compound, symmetry, system, theory, remark, result, observed
Hg2CdSeTe2, #156, -, r2SCAN+D3(BJ), -, volume 32.8 Å³ per atom, -
ordered Ta0.5Nb0.5N, #174, at the lattice parameters of TaWN2, LDA, -, density of states within about 0.4 eV of the Fermi level 0.165 states/eV per atom, -
Ta2TiSb, #131, -, BEEF-vdW, -, formation energy -0.14 eV per atom, -
ordered Ba0.5Sr0.5AgZn, #164, -, PBEsol, -, bulk modulus 36 GPa, -
Nb2C, Pnnm, -, HSE06, -, volume 13.8 Å³ per atom, -
Rb2HgTe, Fm-3m, -, r2SCAN, -, calculated smallest direct gap 2.338 eV, -
Ca3BAsO3, #194, -, r2SCAN, without LO-TO splitting, highest zone-center phonon frequency 1299 cm⁻¹, -
ordered In0.5Ga0.5Y2P3, #8, -, HISS, -, calculated band gap 0.67 eV, -
PdCeSb, #194, -, PBEsol, -, elastic constant C13 58.17 GPa; elastic constant C33 81.17 GPa; elastic constant C44 38.37 GPa; largest spin moment on one atom 0.867 μB; Poisson's ratio (Hill average) 0.330; longitudinal speed of sound in a polycrystal 3.837 km/s, "PdCeSb (phase not stated): ordered moment 0.9 μB (for Ce, low temperature)"
delafossite InAgO2, -, -2.4% uniaxial deformation along [1-100], r2SCAN, -, lowest optical phonon at the zone centre (negative if imaginary) 79.47 cm⁻¹, -
ordered In0.4Ga0.2Al0.4N, #160, +1% uniaxial deformation along [1-100], HSE06, -, calculated band gap 1.90 eV, -
LaScCu2Ga2, P-3m1, at 3 GPa, r2SCAN+SOC, -, density of states within about 0.2 eV of the Fermi level 0.482 states/eV per atom, -